DFT results

With r2SCAN+rVV10, we obtain for Ta2SiO7 (Cccm) a calculated minimum direct energy gap of 3.70 eV.

With HSEsol, we obtain for NiZn2O3 (P-3m1) a calculated minimum direct energy gap of 3.09 eV, a calculated density of 7.11 g/cm³ and an energy above the convex hull of competing phases of 80 meV atom⁻¹.